Calculated properties

According to SOGGA, MgBaSbH (No. 129) has an electron effective mass of 0.42 m_0.
According to GGA-PBEsol, ZnSiO3 (No. 161) has a direction-averaged optical dielectric constant of 4.026, an onset energy of strong light absorption (abs. coeff. 10/μm) of 5.396 eV, an optical reflectance for 589 nm light of 11.59 %, a n at 589 nm of 2.033, a 589 nm extinction coefficient of 0.000 and a n at 193 nm of 2.400. When ZnSiO3 (amorphous) is measured, the refractive index is 1.65 (at 589 nm).